Calculated properties

According to r2SCAN+rVV10//rev-vdW-DF2, the reaction AlCl2* → AlCl* + Cl* on Al/Rh-terminated RhAl(110) (remark: this method puts whole depositions too far uphill) has a surface reaction energy ΔE, each adsorbate in its own cell of -0.19 eV.
According to r2SCAN+rVV10, the antipolar Pbca phase of ZrO2 with Gd substituted on 6.25% of the cation sites and 1.56% of the O sites vacant for charge compensation (epitaxially strained to the (111) plane of the polar phase at +3% biaxial strain, in its own lowest-energy orientation, single Zr30Gd2O63 SQS) has an effective coordination number around Gd of 7.0, a mean interatomic distance from Gd to its bonded neighbors of 2.357 Å, an effective coordination number around Zr of 6.6, a mean interatomic distance from Zr to its bonded neighbors of 2.158 Å, an effective coordination number around O of 3.3 and a mean interatomic distance from O to its bonded neighbors of 2.165 Å.